Calculated properties

We ran DFT (PBEsol) on the (11-20) surface plane of trigonal RbIrPoO6 [P312] (d_slab = 5.5 Å) (remark: doubtful) and found that its electron work function is 5.57 eV.
When the (110) surface of Hf5Ru4Ni [P4/mmm] (9.0 Å film) is calculated with r2SCAN meta-GGA, the electron work function is 4.35 eV.